Calculated properties

- monoclinic BaCuCrTe3 (P2_1/m): DFT (PBEsol) net moment 0.49 μB per atom
- trigonal CsVMo2O8 (10-10) surface (P-3m1), 4.9 Å slab: r2SCAN meta-GGA ionization potential 5.49 eV
- rhombohedral MgSn4Te5 (11-20) surface (R-3m), 4.4 Å slab: r2SCAN meta-GGA electron affinity 3.63 eV
- tetragonal niobium oxide arsenate (NbAsO5) (P4/n), Hf substituting for Nb, substitution level 1/4: DFT-LDA (remark: doubtful: differences from other cells or methods may come from unequal k-meshes, smearings or other settings) largest spin moment on one atom 0.350 μB
- cubic KBaSb (110) surface (F-43m), 17.3 Å slab: DFT (PBEsol) electron affinity 2.22 eV
- monoclinic MgCdZn2SeS3 (Cm): GW (G0W0@PBEsol) calculated band gap 2.20 eV
- monoclinic HfMoSn3Se10 (Cm): r2SCAN+rVV10 energy of formation -0.62 eV per atom
- stannite copper zinc germanium selenide (I-42m), Sb substituting for Se, substitution level 1/16: r2SCAN meta-GGA (remark: doubtful) substitution energy 1.38 eV
- HfTi2Sb (Cmcm), (010) surface, 10.0 Å film: r2SCAN+D3(BJ)-ATM surface energy 1.92 J/m²
- Y2MnSe4 (I41/amd), Ga substituting for Mn, 1 in 4: HISS (remark: doubtful: the moment doesn't fit the electron count, so bands are partly filled on this k-mesh) calculated widest gap near the Fermi level 1.124 eV, calculated gap between filled and empty levels 0.000 eV, net spin moment of the cell 14.5 μB, largest spin moment on one atom 4.617 μB
- NaSr4Ta3O12 (Im-3m): MACE-MPA-0 (machine-learned potential) volume 13.9 Å³ per atom
- hexagonal Ta2RuAl3 (10-10) surface (P6_3/mmc), 13.3 Å slab: HSEsol+SOC (remark: doubtful: it includes the strain energy of another functional's geometry) surface energy 2.13 J/m²
- monoclinic Ti2ZnAl3 (P2/m): r2SCAN meta-GGA volume 15.5 Å³ per atom
- Cs2NiBr5 (I4mm): r2SCAN meta-GGA energy of formation -1.40 eV per atom
- trigonal dimolybdenum carbide (Mo2C) (P-31m): vdW-DF-cx density of states within about 0.2 eV of the Fermi level 0.655 states/eV per atom
- tetragonal Fe5Co3PdNi (110) surface (P4mm), 7.6 Å slab: vdW-DF density of states within about 0.2 eV of the Fermi level 0.828 states/eV per atom, largest spin moment on one atom 2.948 μB
- orthorhombic Mg5PdZn2 (Fmmm), neutral vacant Mg site (6-fold site), simulation box of 32 atoms: v2-sregTM density of states within about 0.4 eV of the Fermi level 0.348 states/eV per atom
- rhombohedral Te2Se (R3m), neutral vacant Se site, Te-rich limit, 48-atom supercell: DFT-LDA (remark: doubtful: it includes the strain energy of another functional's geometry) defect formation energy 1.09 eV
- monoclinic zirconium triselenide (ZrSe3) (P2_1/m), Cr substituting for Se (site 1 of 3), substitution level 1/24: LC-ωPBE (remark: doubtful: the run may have ended in a false, metastable or unconverged electronic or spin state) calculated widest gap near the Fermi level 0.590 eV, calculated gap between filled and empty levels 0.000 eV, net spin moment of the cell 4 μB [experimental value: undoped ZrSe3 (ZrSe3 type, P21/m): optical gap = 1.25 eV]
- hexagonal BaMg6Zn4 (P-6m2), Cu substituting for Zn (8-fold site), substitution level 1/12: DFT (PBEsol) substitution energy 0.28 eV
- hexagonal CaLaRh4In2 (P-6m2): HSE06 hybrid DFT density of states within about 0.4 eV of the Fermi level 0.384 states/eV per atom
- SnS2 (I-42d), Al substituting for Sn, 1 in 10: DD-r2SCANH (remark: doubtful: the k-mesh, or the interpolation on it, may be too coarse) calculated widest gap near the Fermi level 2.775 eV, largest spin moment on one atom 0.058 μB [experimental value: undoped SnS2 (P-3m1): band gap = 2.31 eV]
- rhombohedral Ca4Au2Ge (10-11) surface (R-3m), 4.3 Å slab: MACE-MPA-0 (machine-learned potential) surface energy 0.51 J/m²
- tetragonal PtCo2CuRu4 (P4mm): DFT (PBEsol) calculated band gap 0.00 eV